First-principles data

cadmium platinum fluoride CdPtF6 (R-3, no. 148) by r2SCAN -> bulk over shear modulus 2.02, longitudinal sound speed 2.93 km/s, transverse sound speed 1.60 km/s, mean sound speed 1.78 km/s, Debye temperature 221 K, minimum lattice thermal conductivity 0.59 W/(m K)